DFT results

Ca2CuFeO3Se in P4/nmm by r2SCAN → me* in the ab plane 9.1 mₑ
PdZnY2O6 in P2_1/c by r2SCAN → electron effective mass along [010] 1.7 mₑ, electron effective mass me* at 5° from the (001) normal 2.3 mₑ, electron effective mass at 5° from the a axis 3.8 mₑ
C24H26N4O14Zn in P-1 by r²SCAN+rVV10 → [110]-direction electron mass 7.1 mₑ
alpha-AlNaH4 by r2SCAN → me* in the ab plane 0.52 mₑ, me* along c 0.91 mₑ
Na5Ni2C2O14P2 in Pm by r²SCAN+U → conduction-band effective mass 17° off the bc-plane normal 24 mₑ
LiCaI3 in P21/m by r²SCAN+rVV10 → electron effective mass along [010] 0.41 mₑ, me* at 8° from [10−1] 1.0 mₑ, conduction-band effective mass 26° off the bc-plane normal 3.0 mₑ
WMgCa2N4 in Pmn2_1 by r2SCAN → me* along c 1.4 mₑ, electron effective mass along [100] 1.6 mₑ, electron effective mass along [010] 2.0 mₑ
PbCa2SrBr8 in P2/m by r²SCAN+rVV10 → [101]-direction electron mass 0.36 mₑ, me* at 3° from [10−1] 17 mₑ, electron effective mass along [010] 21 mₑ
C10H17Cl5ORuS2 in P-1 by r²SCAN+rVV10 → electron effective mass at 9° from the b axis 11 mₑ, electron effective mass me* at 20° from the (001) normal 19 mₑ
K3CmF8 in I4/mmm by r2SCAN → me* in the ab plane 16 mₑ, me* along c 23 mₑ
AuAgSr2O4 in C2/m by r2SCAN → conduction-band effective mass 17° off the bc-plane normal 0.60 mₑ, electron effective mass along [010] 2.8 mₑ, electron effective mass along a direction 17° from [001] 4.2 mₑ
BiCa2Rb2As in P4mm by r²SCAN+rVV10 → me* in the ab plane 0.21 mₑ, me* along c 0.27 mₑ
Zn3Li10Ge4O16 in P1 by r2SCAN → electron effective mass at 16° from the a axis 0.45 mₑ, electron effective mass perpendicular to that direction 0.49 mₑ
InNaAs in C2/m by r²SCAN+rVV10 → electron effective mass along [010] 0.12 mₑ, me* at 9° from [10−1] 0.17 mₑ, electron effective mass me* at 23° from the (001) normal 0.39 mₑ
jeremejevite Al6B5O15F3 by r2SCAN → me* in the ab plane 0.61 mₑ, me* along c 0.66 mₑ
PuMgCsS3 in Cmcm by r²SCAN+rVV10 → me* along c 6.0 mₑ
ScCeCs2Se4 in P-3m1 by r²SCAN+rVV10 → me* in the ab plane 0.71 mₑ, me* along c 0.94 mₑ
TaFr2SCl5 in I4mm by r²SCAN+rVV10 → me* in the ab plane 1.6 mₑ, me* along c 11 mₑ
Sn2CaF6 in C2/c by r2SCAN → me* along c 1.3 mₑ, conduction-band effective mass along the bc-plane normal 3.7 mₑ, electron effective mass along [010] 6.2 mₑ
NbTiO4 in P-1 by r²SCAN+U → me* at 20° from [111] 1.3 mₑ, me* at 23° from [1−11] 2.4 mₑ, me* at 14° from [10−1] 2.9 mₑ
AlNb3As6O24 in R3 by r2SCAN → me* in the ab plane 6.5 mₑ, me* along c 9.1 mₑ
YPSe3S in P-1 by r²SCAN+rVV10 → me* at 26° from [11−1] 0.58 mₑ, me* at 27° from [1−1−1] 0.84 mₑ, me* at 24° from [101] 2.1 mₑ
Rb2HfSi2O7 in P21/m by r2SCAN → [101]-direction electron mass 0.51 mₑ, electron effective mass along [010] 0.51 mₑ, me* at 13° from [10−1] 0.64 mₑ
C6H3N5 in P2_1/c by r²SCAN+rVV10 → me* at 10° from [101] 2.3 mₑ, me* at 3° from [10−1] 7.0 mₑ, electron effective mass along [010] 32 mₑ